First-principles data

Formula  Space group  System  Functional  Remark  Result
Ru4CoPtAl6  P4/mmm, tetragonal  +1% (001) biaxial strain, out-of-plane dimension fixed  r²SCAN  -  mean distance to the nearest neighbour 2.567 Å; shortest distance from Pt to its first shell of neighbours 2.682 Å; longest distance from Pt to its first shell of neighbours 3.013 Å
SrLa2S2F4  I4/mmm, tetragonal  -  r²SCAN  without LO-TO splitting  highest zone-center phonon frequency 381 cm⁻¹
Ag2MgSiTe4  I-4, tetragonal  -  r²SCAN  -  calculated band gap 1.3 eV
Ba4Au2BiP  Pmmm, orthorhombic  -  MACE-MPA-0 (machine-learned potential)  -  formation energy -0.9 eV per atom
AgNi2VS4  P-42m, tetragonal  +2% (001) biaxial strain, out-of-plane dimension fixed  DFT-LDA  doubtful: the smearing may have much effect on the result  net magnetic moment 0.0 μB per atom
SnReS4  C2/m, monoclinic  -  rVV10  -  net magnetic moment 0.2 μB per atom
CrAsSe  Pca2_1, orthorhombic  collinear uudd ordering  PBEsol+SOC  -  net magnetic moment 0.0 μB per atom
HfVNi4  Pmmn, orthorhombic  -  DFT-LDA  -  density of states within about 0.4 eV of the Fermi level 0.699 states/eV per atom
Ni4Cu3Zn  I4/mmm, tetragonal  -1.6% biaxial strain parallel to (100)  MGGAC  doubtful: the average over energy may be far from the value at the Fermi level itself, and can even change the other way  density of states within about 0.2 eV of the Fermi level 1.026 states/eV per atom
CoAuCu4Sn6  P-3m1, trigonal  -  MACE-MPA-0 (machine-learned potential)  -  shear modulus (Hill average) 26.78 GPa; Young's modulus (Hill average) 72.00 GPa; elastic constant C11 107.1 GPa; elastic constant C12 68.40 GPa; elastic constant C13 54.01 GPa; elastic constant C33 126.8 GPa
Te2Se  R3m, rhombohedral  -1.2% biaxial strain parallel to (0001)  PET-OMat-S+D3(BJ) (machine-learned potential)  -  energy relative to the unstrained cell 2.210 meV/atom; mean in-plane stress, positive in tension -0.982 GPa
LaAu6Si2  P4/mmm, tetragonal  -  HSE  -  density of states within about 0.2 eV of the Fermi level 0.324 states/eV per atom
ordered K1.75Na0.25O  Imm2, orthorhombic  -  r²SCAN  doubtful  hole mass (harmonic mean over directions) 4.817 m_e
KYIn2Cl6  R3, rhombohedral  -  r2SCAN-L  doubtful: it includes the strain energy of another functional's geometry  formation energy -1.8 eV per atom
ZrTiGe2Se2  P4mm, tetragonal  -  PET-MAD-S 1.6 (machine-learned potential)  -  shear modulus (Hill average) 63.74 GPa; Young's modulus (Hill average) 157.5 GPa; elastic constant C11 173.2 GPa; elastic constant C12 68.08 GPa; elastic constant C13 63.21 GPa; elastic constant C33 160.1 GPa
CaCu2Ga  R-3m, rhombohedral  -  PET-OMAD-S (machine-learned potential)  -  formation energy -0.3 eV per atom
CdVF6  Fm-3m, cubic  spins antiparallel between neighbouring (001) planes  LDA+U  -  largest spin moment on one atom 0.952 μB
ZrNbV4  Cm, monoclinic  -  GGA-PBEsol  -  density of states within about 0.4 eV of the Fermi level 1.466 states/eV per atom
MnGa2Al6  P-62c, hexagonal  -  GGA-PBEsol  -  bulk modulus 96 GPa
C17H22B10  P-1, triclinic  0.5 GPa  rVV10  -  calculated band gap 1.8 eV
Ta4TiV3Fe4  P2/m, monoclinic  -  GGA-PBEsol  -  density of states within about 0.4 eV of the Fermi level 1.143 states/eV per atom; shear modulus (Hill average) 86.46 GPa; Young's modulus (Hill average) 231.2 GPa; Poisson's ratio (Hill average) 0.337; longitudinal speed of sound in a polycrystal 5.497 km/s; transverse speed of sound in a polycrystal 2.723 km/s
AgHg2AlSe4  I-42m, tetragonal  -  r²SCAN  -  volume 27 Å³ per atom
TiZnAl  P6_3/mmc, hexagonal  -  HSE  -  bulk modulus 117 GPa
ZnGa2SeTe3  C2  -  PBEsol+D3(BJ)  -  calculated band gap 1.0 eV
Rb2Li4Ac2BiSb3  Cm  -  GGA-PBEsol  -  volume 31 Å³ per atom
PdAuAl2  P-3m1, trigonal  -  r²SCAN  -  density 8.523 g/cm³; mean distance to the nearest neighbour 2.579 Å; lattice constant a 3.829 Å; mean distance from the Al site to its 6 nearest neighbours 2.602 Å
InBAsSb  P4/mmm, tetragonal  -  GGA-PBEsol  -  lowest optical phonon at the zone centre (negative if imaginary) -321.2 cm⁻¹
Ca2LaInS4  P2/m, monoclinic  +1.2% biaxial strain parallel to (001)  WC  -  calculated band gap 0.0 eV
In2S2Te  Immm, orthorhombic  -  r²SCAN  -  volume 27 Å³ per atom
CoPt3GeSi3  Pm, monoclinic  -2.4% biaxial strain parallel to (010)  TPSS  -  density of states within about 0.2 eV of the Fermi level 0.267 states/eV per atom
Hf3Zr3RuSb2  P-62m, hexagonal  -  r²SCAN  -  formation energy -0.6 eV per atom
Al2B4As3PSb2  Cm, monoclinic  +1.5% [010] uniaxial strain  PET-OMat-S (machine-learned potential)  -  volume 18 Å³ per atom